Simulation summary

1. hydroxylated α-cristobalite SiO2(101) with 4.9 single silanols per nm², reaction O-SiCl3* + H2O → O-SiCl2(OH)* + HCl (co-reactant's ligand exchange; following O-H* + SiCl4 → O-SiCl3* + HCl; the grafted Si is bonded to one O of the surface), in-plane supercell area 1.63 nm²: ωB97M-V//r2SCAN+rVV10 (remark: r2SCAN+rVV10 missed its lab check on barriers; a higher saddle may lie on the way) activation barrier (from the adsorbed state) 0.81 eV, transition-state energy (relative to the separated reactants) 0.14 eV, reverse barrier (from the adsorbed products) 0.92 eV
2. otherwise clean Si(001)-2×1 with an in-plane strain of +1.5%, reaction H* + H* → H2(g) (recombinative desorption) at the two atoms of one dimer (Si-H and Si-H), in-plane supercell area 2.44 nm²: HSE06-D3(BJ)//r2SCAN+rVV10 (remark: r2SCAN+rVV10 missed its lab check on barriers) activation barrier 2.45 eV, reverse barrier (from the adsorbed products) 0.46 eV
3. β-Si3N4(0001) with 6.0 NH2 and 6.0 NH per nm², etch step (*N)2(*NH)GeF + H2O(g) → (*N)2GeF(OH)···*NH2 (H2O adding across the Ge-N back bond (to *NH); Ge in place of the reacting Si atom), 1.50 nm² cell: HSE06-D3(BJ)//r2SCAN+rVV10 (remark: r2SCAN+rVV10 missed its lab check on barriers) activation barrier (from the adsorbed state) 1.44 eV, transition-state energy (relative to the separated reactants) 0.99 eV, reverse barrier 0.69 eV
4. Cl-covered Si(001)-2×1, reaction SiH4(g) + Cl* → H* + SiH3Cl(g) (exchange with a surface group; the two bonds swap partners) at a surface Ge atom next to Ge, 2.36 nm² cell: rev-vdW-DF2//r2SCAN+rVV10 (remark: not checked against measurements; a higher saddle may lie on the way; other bonds change too; the saddle covers only a later part of the step) activation barrier (from the adsorbed state) 1.29 eV, transition-state energy (relative to the separated reactants) 1.16 eV, reverse barrier (from the adsorbed products) 1.22 eV
5. clean strained Ge(001)-(2×1), ε_∥ = +1.5%, reaction AsH3(g) → AsH2* + H* (dissociative adsorption) at the two atoms of one dimer (bare Ge and bare Ge), in-plane supercell area 2.64 nm²: r2SCAN+rVV10 (remark: this method missed its lab check on barriers) activation barrier (from the adsorbed state) 0.67 eV, transition-state energy (relative to the separated reactants) -0.14 eV, reverse barrier 1.63 eV
6. amorphous HfO2 with 6.7 OH per nm², reaction APTES → C9H22NO3Si* + H* (by N-H scission; APTES = (3-aminopropyl)triethoxysilane), 1.19 nm² cell: ωB97M-V//r2SCAN+rVV10 (remark: r2SCAN+rVV10 missed its lab check on barriers; a higher saddle may lie on the way; an unconfirmed saddle; one patch of a glass that a learned potential made) activation barrier (from the adsorbed state) 1.27 eV, transition-state energy (relative to the separated reactants) -0.91 eV